{"compound": "Mg2Ni3Ga", "space_group": "R-3m", "method": "PBEsol", "unit-cell parameter a [Å]": 4.958, "c lattice constant [Å]": 11.37, "density [g/cm3]": 6.060, "mean NN distance [Å]": 2.510, "min. Ni–1NN distance [Å]": 2.374, "longest center-to-vertex distance in the Ni coordination polyhedron [Å]": 2.849}
{"compound": "trigonal Ga4Se3S", "space_group": "P3m1, #156", "method": "PBE+D3(BJ)", "unit-cell parameter a [Å]": 3.728, "c lattice constant [Å]": 15.73, "density [g/cm3]": 4.806, "mean NN distance [Å]": 2.436}